Compound, Symmetry, Case, Theory, Result
Ba2Mn2Bi2O, No. 194, -, r²SCAN+rVV10, ρ_calc 6.85 g cm⁻³; E_hull (compound itself excluded from the hull) -39 meV per atom; energy of cohesion 4.03 eV/atom
CuCo2(PO4)2, No. 14, -, r²SCAN+U, ρ_calc 3.85 g cm⁻³; E_hull (compound itself excluded from the hull) 28 meV per atom
Hf2ZrN, No. 65, non-spin-polarized, r2SCAN meta-GGA, ρ_calc 10.87 g cm⁻³; energy of cohesion 6.84 eV/atom; total density of states (TDOS) at E_F 0.396 per eV per atom
Hf6NiAl2, No. 189, -, r2SCAN meta-GGA, ρ_calc 11.26 g cm⁻³; E_hull (compound itself excluded from the hull) -26 meV per atom; energy of cohesion 5.97 eV/atom; total density of states (TDOS) at E_F 0.80 per eV per atom